Calculated properties

Task: estimate the DFT-LDA result for BaSrAl4O8 [P1] (remark: doubtful: it includes the strain energy of another functional's geometry).
Answer: energy of formation -3.39 eV/atom

Task: estimate the r2SCAN meta-GGA result for the barium palladium rhodium germanide BaPdRhGe2 [C2].
Answer: density 7.423 g/cm³, mean distance to the nearest neighbour 2.644 Å, lattice constant a 5.986 Å, lattice constant b 17.58 Å, lattice constant c 6.949 Å and β of the conventional cell 115.5 °